DFT results

Crystal, Symmetry, Method, G-modulus [GPa], E [GPa]
Hf3Rh2C2, I4/mmm, r2SCAN meta-GGA, 119, 303
SnGe, F-43m, r2SCAN meta-GGA, 36, 88
MnFeAl4, "P4/mmm, no. 123", r2SCAN meta-GGA, 91, 215
Y4Rh9Si5, "R-3m, no. 166", r2SCAN meta-GGA, 87, 223
BaCdO2, "Pnma, no. 62", r2SCAN+rVV10, 42, 111
Mo2Ni6P3, Pmmn, r2SCAN meta-GGA, 82, 221
δ′-Ti2N, I41/amd, r2SCAN meta-GGA, 115, 289
CdPo, "F-43m, no. 216", r2SCAN+rVV10, 11, 30
ZnAlAsS, "Pmn21, no. 31", r2SCAN meta-GGA, 40, 101
Cd2Ge2As3N, C2, r2SCAN meta-GGA, 33, 86
monoclinic CoGe, -, r2SCAN meta-GGA, 96, 242
Mg2TaN3, "Cmc21, no. 36", r2SCAN meta-GGA, 57, 150